Task: estimate the r²SCAN on r²SCAN+rVV10 geometries result for a surface Ru atom (bonded to 9 Ru, and to Cl of the adsorbate; 1.2 Å below the adsorbate-free surface's top heavy atom; one of 4 alike) beside reacted BCl3 (split into BCl2 (on O and Ru) and Cl (on Ru)) on (2×2)-O/Ru(0001) (0.25 ML, hcp hollow) (coverage = 0.99/nm2) (remark: other products may be lower).
Answer: Ru Bader charge (ground state) 0.10 e, QTAIM charge of Ru in the presence of the core hole, including the hole's charge -0.20 e and range (max − min) of Ru 3d5/2 shifts over like atoms in the initial-state approximation 0.15 eV

Q: What does r²SCAN on r²SCAN+rVV10 geometries give for a surface Ru atom (bonded to 6 Al and 4 Ru, and to O of the adsorbate; 0.1 Å above the adsorbate-free surface's top heavy atom) beside intact adsorbed CO2 on bare RuAl(110) (coverage 1.00 per nm²)?
A: The Ru Bader charge (ground state) is -1.36 e and the QTAIM charge of Ru in the presence of the core hole, including the hole's charge is -1.25 e.